Simulation summary

* Co3Ni2AgSb6 [R-3]: r2SCAN+rVV10 energy of formation -0.06 eV/atom
* Sn2Cd3S3Se2 [R3m]: DFT (PBEsol) energy of formation -0.40 eV/atom
* MnNi₄ [No. 87]: BEEF-vdW (remark: doubtful: it includes the strain energy of another functional's geometry) energy of formation -0.04 eV/atom
* PdNi₂Cu₂In [No. 156]: DFT-LDA energy of formation -0.06 eV/atom
* xenotime-type lutetium arsenate: vdW-DF-C09 (remark: doubtful: it includes the strain energy of another functional's geometry) energy of formation -2.35 eV/atom
* CrRuIrGa [No. 160]: DFT (PBEsol) energy of formation -0.25 eV/atom
* RuAlC [No. 11]: mBEEF (remark: doubtful: it includes the strain energy of another functional's geometry) energy of formation 0.34 eV/atom
* LiAuH₂ [No. 166]: mBEEF energy of formation -0.28 eV/atom
* Zn₆S₂Se₃Te [No. 6]: r2SCAN meta-GGA energy of formation -0.82 eV/atom
* SnTiCl6 [Fm-3m]: DFT (PBEsol) energy of formation -1.32 eV/atom
* Li₂CdSiSe₄ [No. 31]: DFT (PBEsol) energy of formation -0.81 eV/atom
* PdCu₆Al₇ [No. 10]: HSE06 hybrid DFT energy of formation -0.31 eV/atom
* V2CrS4Se2 [P3m1]: r2SCAN+rVV10 (remark: doubtful) energy of formation -0.88 eV/atom
* Pt₂AlSi [No. 11]: DFT (PBEsol) energy of formation -0.87 eV/atom
* LiZrRhSi [No. 216]: r2SCAN meta-GGA energy of formation -0.84 eV/atom
* Ir₃Rh₃Pt₂Al₈ [No. 42], ordered, space group Fmm2, 71% unlike pairs: MS1 (remark: doubtful: it includes the strain energy of another functional's geometry) energy of formation -1.09 eV/atom
* WIr₅ [No. 38]: DFT-LDA (remark: doubtful: it includes the strain energy of another functional's geometry) energy of formation -0.16 eV/atom
* kravtsovite (PdAg₂S): HSE06 hybrid DFT (remark: doubtful: it includes the strain energy of another functional's geometry) energy of formation -0.26 eV/atom
* YNiCu [No. 51]: DFT (PBEsol) energy of formation -0.30 eV/atom
* MgHfN₂ [No. 141]: LAK (remark: doubtful: it includes the strain energy of another functional's geometry) energy of formation -1.67 eV/atom
* chalcopyrite silver aluminum sulfide [No. 122]: DFT-LDA (remark: doubtful: it includes the strain energy of another functional's geometry) energy of formation -0.82 eV/atom
* Cs2AuAs [Cmcm]: MS2 (remark: doubtful: it includes the strain energy of another functional's geometry) energy of formation -0.48 eV/atom
* BaAl₂TiO₆ [No. 123]: DFT (PBEsol) energy of formation -2.70 eV/atom
* GaAl₂Sb₃ [No. 156], ordered, space group P3m1, 33% unlike pairs: r2SCAN+D4 energy of formation -0.21 eV/atom
* Ti₂ZrC [No. 194]: r2SCAN meta-GGA energy of formation -0.55 eV/atom
* ordered Zr₂Al₀.₅In₀.₅ [No. 8]: r2SCAN+rVV10 (remark: doubtful: it includes the strain energy of another functional's geometry) energy of formation -0.38 eV/atom
* NaCd₂AlTe₄ [No. 121]: DFT (PBEsol) energy of formation -0.48 eV/atom
* HfNiC₂ [No. 129]: PET-OMat-S (machine-learned potential) energy of formation -0.27 eV/atom
* YSiO [No. 166]: r2SCAN meta-GGA energy of formation -2.41 eV/atom
* SnPtO₄ [No. 109]: TM energy of formation -1.19 eV/atom
* WTi₂Si₃ [No. 38]: r2SCAN meta-GGA energy of formation -0.34 eV/atom
* Hg₃Zn₂CdSe₃Te₃ [No. 8]: DFT (PBEsol) energy of formation -0.33 eV/atom